Simulation summary

At the r2SCAN level, monoclinic La4IrPt2 (C2/m) shows a partial DOS of La 5d states at EF per eV and La atom of 0.67, a partial DOS of La 4f states at EF per eV and La atom of 0.075, a partial DOS of Ir 5d states at EF per eV and Ir atom of 0.15 and a partial DOS of Pt 5d states at EF per eV and Pt atom of 0.070.
According to r2SCAN, SrAu2In2 (P4/nmm) has a partial DOS of Sr 4d states at EF per eV and Sr atom of 0.51, a partial DOS of Au 5d states at EF per eV and Au atom of 0.083, a partial DOS of In 5s states at EF per eV and In atom of 0.055 and a partial DOS of In 5p states at EF per eV and In atom of 0.56.
At the r2SCAN level, monoclinic PdRuTe4 (P21/c) shows a partial DOS of Pd 4d states at EF per eV and Pd atom of 0.83, a partial DOS of Ru 4d states at EF per eV and Ru atom of 0.98, a partial DOS of Te 5s states at EF per eV and Te atom of 0.068 and a partial DOS of Te 5p states at EF per eV and Te atom of 0.53.
At the r2SCAN+rVV10 level, Ag5Te2Se2 (C2/m) shows a partial DOS of Ag 4d states at EF per eV and Ag atom of 0.11, a partial DOS of Te 5s states at EF per eV and Te atom of 0.013, a partial DOS of Te 5p states at EF per eV and Te atom of 0.62 and a partial DOS of Se 4p states at EF per eV and Se atom of 0.45.
At the r2SCAN level, tetragonal Sr2Au4ZnAl3 (P-4m2) shows a partial DOS of Sr 4d states at EF per eV and Sr atom of 0.66, a partial DOS of Au 5d states at EF per eV and Au atom of 0.092, a partial DOS of Zn 3d states at EF per eV and Zn atom of 0.008 and a partial DOS of Al 3p states at EF per eV and Al atom of 0.65.
At the r2SCAN level, monoclinic CaNbAl11 (C2/m) shows a partial DOS of Ca 3d states at EF per eV and Ca atom of 0.24, a partial DOS of Nb 4d states at EF per eV and Nb atom of 0.84 and a partial DOS of Al 3p states at EF per eV and Al atom of 0.18.
At the r2SCAN level, cubic Fe2NbSn (Fm-3m) shows a partial DOS of Fe 3d states at EF per eV and Fe atom of 0.54, a partial DOS of Nb 4d states at EF per eV and Nb atom of 0.27, a partial DOS of Sn 5s states at EF per eV and Sn atom of 0.010 and a partial DOS of Sn 5p states at EF per eV and Sn atom of 0.12.
According to r2SCAN+rVV10, orthorhombic Ba2ScSb2 (Ibam) has a partial DOS of Ba 5d states at EF per eV and Ba atom of 0.29, a partial DOS of Sc 3d states at EF per eV and Sc atom of 0.72, a partial DOS of Sb 5s states at EF per eV and Sb atom of 0.003 and a partial DOS of Sb 5p states at EF per eV and Sb atom of 0.023.
According to r2SCAN+rVV10, La8As4PSe3 (R-3m) has a partial DOS of La 5d states at EF per eV and La atom of 0.52, a partial DOS of La 4f states at EF per eV and La atom of 0.084, a partial DOS of As 4s states at EF per eV and As atom of 0.001, a partial DOS of As 4p states at EF per eV and As atom of 0.072, a partial DOS of P 3p states at EF per eV and P atom of 0.076 and a partial DOS of Se 4p states at EF per eV and Se atom of 0.052.
According to r2SCAN, Zr2CuAs4 (P-4m2) has a partial DOS of Zr 4d states at EF per eV and Zr atom of 0.28, a partial DOS of Cu 3d states at EF per eV and Cu atom of 0.062, a partial DOS of As 4s states at EF per eV and As atom of 0.023 and a partial DOS of As 4p states at EF per eV and As atom of 0.16.
At the r2SCAN level, tetragonal HfTi2AlN (P4/mmm) shows a partial DOS of Hf 5d states at EF per eV and Hf atom of 0.47, a partial DOS of Ti 3d states at EF per eV and Ti atom of 0.92, a partial DOS of Al 3p states at EF per eV and Al atom of 0.11 and a partial DOS of N 2p states at EF per eV and N atom of 0.051.
According to r2SCAN, YbPtAs (P63/mmc) has a partial DOS of Yb 5d states at EF per eV and Yb atom of 0.27, a partial DOS of Yb 4f states at EF per eV and Yb atom of 3.02, a partial DOS of Pt 5d states at EF per eV and Pt atom of 0.34, a partial DOS of As 4s states at EF per eV and As atom of 0.026 and a partial DOS of As 4p states at EF per eV and As atom of 0.42.
According to r2SCAN, orthorhombic TaRuSi (Pnma) has a partial DOS of Ta 5d states at EF per eV and Ta atom of 0.87, a partial DOS of Ru 4d states at EF per eV and Ru atom of 0.77 and a partial DOS of Si 3p states at EF per eV and Si atom of 0.13.
At the r2SCAN+U level, EuCrF5 (P21/c) shows a partial DOS of Eu 5d states at EF per eV and Eu atom of 0.010, a partial DOS of Eu 4f states at EF per eV and Eu atom of 4.21, a partial DOS of Cr 3d states at EF per eV and Cr atom of 0.39 and a partial DOS of F 2p states at EF per eV and F atom of 0.022.
According to r2SCAN, rhombohedral Sr2Au6Zn3 (R-3c) has a partial DOS of Sr 4d states at EF per eV and Sr atom of 0.41, a partial DOS of Au 5d states at EF per eV and Au atom of 0.052 and a partial DOS of Zn 3d states at EF per eV and Zn atom of 0.007.
According to r2SCAN, Mg2Ni2Al (C2/c) has a partial DOS of Ni 3d states at EF per eV and Ni atom of 0.35 and a partial DOS of Al 3p states at EF per eV and Al atom of 0.49.